DFT results

| Crystal | Case | Functional | Normal component of the O kinetic energy after 40.57 fs [eV] | Normal component of the O kinetic energy after 50.78 fs [eV] | Normal component of the O kinetic energy after 62.64 fs [eV] | Normal component of the O kinetic energy after 78.47 fs [eV] | Normal component of the O kinetic energy after 96.2 fs [eV] |
|---|---|---|---|---|---|---|---|
| rearranged form of bare monoclinic ZrO2(001) | recoil ejection of O from the surface, kick along the outward normal to the O atom, which has 3 O-Zr bonds to the surface and lies 1.62 Å below the highest atom, 1.07 nm² cell at 0 K, one trajectory after a recoil of 12.44 eV | r2SCAN molecular dynamics | 2.41 | 1.63 | 1.13 | 0.76 | 0.57 |